1. Ni-Ag-In compound Ni4AgIn (F-43m), Pd-for-Ag substitution (PdAg), 1/4 substitution: HSE06 (remark: not the ground state; doubtful) energy of substitution -0.79 eV
2. Hf3SnO8 (P2), In substituting for Hf (site 1 of 3), 1 in 6: HSE06 (remark: doubtful: the result may owe much to the strain of another method's geometry) computed largest gap near E_F 4.764 eV, computed electronic gap between occupied and empty levels 0.125 eV
3. BaSrLaFeO6 (F-43m): HSE06 (remark: not the ground state) net spin moment 0.30 μ_B/atom
4. stannite Cu2HgSnTe4, Be-for-Cu substitution (BeCu), 1/8 substitution: LDA (remark: doubtful: it includes the strain energy of another functional's geometry) energy of substitution 0.08 eV
5. B4P3Sb (I-42m): HSE06 V/N 12.9 A^3/atom
6. RuGa2Al6 (P31m), neutral Al-on-Ga antisite, 27-atom cell: HISS density of states within about 0.4 eV of the Fermi energy 0.199 states/eV per atom
7. LiBa2CuP2 (P-6m2), (11-20) surface, 10.7 Å film: LDA (remark: doubtful: it includes the strain energy of another functional's geometry) surface energy σ 0.82 J m⁻²
8. Y3PtAuAgIn3 (P3), neutral Pt self-interstitial (Pt_{i}), 27-atom host supercell: HSE06 density of states within about 0.4 eV of the Fermi energy 0.335 states/eV per atom
9. Sc-In-Al compound ScInAl (P-6m2): WC computed band gap 0.00 eV
10. Ba-Ga-Al compound BaGa3Al4 (P4/mmm), neutral Ga monovacancy (VGa) (8-fold site), 32-atom host supercell: r2SCAN+SOC (remark: doubtful) density of states within about 0.4 eV of the Fermi energy 0.233 states/eV per atom
11. Sc8Si (scandium silicide) (I4/mmm): MACE-MPA-0 (machine-learned potential) V/N 22.4 A^3/atom
12. TiVAl2 (I4/mmm), (100) surface, 9.6 Å film: r2SCAN+D3(BJ)-ATM surface energy σ 2.16 J m⁻²
13. AgInGa4Te8 (silver indium gallium telluride) (C2), Cd-for-Ga substitution (CdGa) (site 2 of 3), with 12.5% cadmium: PBEsol computed electronic gap between occupied and empty levels 0.000 eV
14. Zr2Nb2WC5 (zirconium niobium tungsten carbide) (Cm), neutral W antisite on the Nb site (WNb) (site 2 of 2), 30-atom host supercell: PBEsol density of states within about 0.4 eV of the Fermi energy 0.316 states/eV per atom
15. Ca-Y-Au-Ag compound CaYAuAg (F-43m), (110) facet, 10.1 Å thick film: PET-OMat-S (machine-learned potential) surface energy σ 0.64 J m⁻²
16. VCr3 (Cmcm): PBEsol frequency of the lowest Γ-point optical mode (negative values denote imaginary frequencies) 212.6 cm-1
17. Ni5As2 (Ibam): PBEsol computed band gap 0.00 eV
18. Sc5SbSe5, (100)-oriented slab, ≈12-Å-thick layer with the outermost Sc substituted by In, indices in the ordered crystal's lattice basis: optB88-vdW (remark: doubtful) WF 5.41 eV
19. Pt-Au-Ag compound Pt16Au2Ag9 (Imm2), near pair: HSE06 density of states within about 0.4 eV of the Fermi energy 0.608 states/eV per atom
20. InGaNAs (Pmm2), neutral N monovacancy (VN), 32-atom simulation cell, with respect to the elemental phases: r²SCAN E_f 0.63 eV
21. Pd6SnSb2 (P-62m), (10-10) surface, 19.3 Å film: HSE06 density of states within about 0.2 eV of the Fermi energy 0.284 states/eV per atom
22. Hf3AlC2 MAX phase, neutral Hf monovacancy (VHf) (3-fold site), 36-atom host supercell: HSE06 density of states within about 0.4 eV of the Fermi energy 0.211 states/eV per atom
23. IrCu3Al6 (P3m1), (11-20) surface, 8.3 Å film: r2SCAN+SOC (remark: doubtful: it includes the strain energy of another functional's geometry) surface energy σ 1.43 J m⁻²
24. Rb2HOCl (P21/m), (100) surface, 12.5 Å film: r²SCAN computed band gap 3.80 eV